Crystal; Symmetry; Case; Method; Remark; Result; experiment
TiSnPtSe₆; P312; at a pressure of 3 GPa; optB88-vdW; without LO-TO splitting; highest Γ-point phonon frequency 228 1/cm; -
Co₄Al₂InGe; Pmmm; -; GGA-PBEsol; -; cell volume per atom 12.3 A^3/atom; -
Rh2CoAl3; P4/mmm; -; r²SCAN+rVV10; -; cell volume per atom 12.5 A^3/atom; -
rock-salt InN; Fm-3m; +0.5% uniaxial strain along [111]; HISS; -; computed bandgap energy 1.99 eV; InN (phase not stated): band gap = 0.7 eV (298 K, low doping, approximate)